Simulation summary

crystal & symmetry & system & functional & remark & defect formation energy [eV] \\
\hline
hafnium niobium telluride Hf$_2$NbTe$_6$ & - & neutral V$_{\mathrm{Te}}$ (next to 3 Hf) in a sheet, 27-atom host supercell, chemical potentials taken from the elemental phases & DFT (LDA) & doubtful: it includes the strain energy of another functional's geometry & 2.23 \\
Hf2TaS5Te & P3m1 & neutral S vacancy (site 4 of 5), 36-atom cell, from the pure elements & DFT (r2SCAN) & doubtful: it includes the strain energy of another functional's geometry & 4.33 \\
indium gallium antimonide InGa$_6$Sb$_7$ & R3m & neutral In$_{\mathrm{Sb}}$ (site 3 of 7), 42-atom host supercell, chemical potentials taken from the elemental phases & r²SCAN+SOC & doubtful & 1.32 \\
Sc-Zr-Zn compound Sc$_2$ZrZn & P4/mmm & neutral Sc$_{\mathrm{Zr}}$, 32-atom host supercell, chemical potentials taken from the elemental phases & rev-vdW-DF2 & doubtful: it includes the strain energy of another functional's geometry & 0.11 \\
Mg-Rh-Pd-Ga compound Mg$_3$RhPd$_2$Ga$_3$ & P$\bar{6}$2m & neutral V$_{\mathrm{Mg}}$, 27-atom host supercell, chemical potentials taken from the elemental phases & PET-OMAD-S (machine-learned potential) & doubtful: it relaxed to a cell whose proportions differ from the given one's by over 8% & 1.81 \\
V-Ru compound V$_{15}$Ru & Pm$\bar{3}$m & neutral Vac$_{\mathrm{V}}$ (site 2 of 4), Ru-rich limit, 32-atom supercell & DFT (PBEsol) & - & 2.27 \\
magnesium cadmium zinc selenide Mg$_4$CdZnSe$_6$ & P2/m & neutral V$_{\mathrm{Cd}}$, 48-atom host supercell, chemical potentials taken from the elemental phases & PET-OMAD-S+D3(BJ) (machine-learned potential) & - & 2.08 \\
Sc-Ag-Zn-Al compound Sc$_4$Ag$_2$ZnAl & R$\bar{3}$m & neutral Ag$_{\mathrm{Zn}}$, 32-atom host supercell, chemical potentials taken from the elemental phases & hybrid DFT (HSE06) & doubtful: it includes the strain energy of another functional's geometry & 0.17 \\
SnSi5C4Ge2 & Pm & neutral Si vacancy (site 3 of 5), 24-atom cell, from the pure elements & DFT (LDA) & doubtful: it includes the strain energy of another functional's geometry & -0.49 \\
cesium barium iridium hydride CsBaIrH$_6$ & F$\bar{4}$3m & neutral Ba$_{\mathrm{i}}$, 72-atom host supercell, chemical potentials taken from the elemental phases & DFT (r2SCAN) & doubtful: it includes the strain energy of another functional's geometry & 2.39 \\
scandium sulfide Sc$_2$S$_3$ & C2/c & neutral O$_{\mathrm{i}}$, Sc-rich limit, 30-atom supercell & WC & doubtful: it includes the strain energy of another functional's geometry & -1.31 \\
calcium lanthanum selenide CaLa$_3$Se$_4$ & Pm$\bar{3}$m & neutral Se$_{\mathrm{Ca}}$, 32-atom host supercell, chemical potentials taken from the elemental phases & r²SCAN+D3(BJ)-ATM & doubtful: it includes the strain energy of another functional's geometry & 0.85 \\